{"formula": "Cu(100) (bare) against a-Si3N4 terminated by NH2 at 4.3 per nm² and NH at 4.3 per nm²", "case": "initial uptake of MoF6 with no inhibitor, 10 Pa precursor partial pressure", "xc": "transition-state theory on r2SCAN+rVV10 (no better than guessing on published processes)", "remark": "this method missed its lab check on sticking probabilities; first steps on ideal surfaces, not a film's selectivity; one patch of a glass that a learned potential made; the slab has a lower form; this approach missed its lab check on selectivity; uptake on Cu(100) may be too high", "decadic logarithm of the uptake rate ratio r(Cu(100))/r(Si3N4) at 250 °C": 0.2}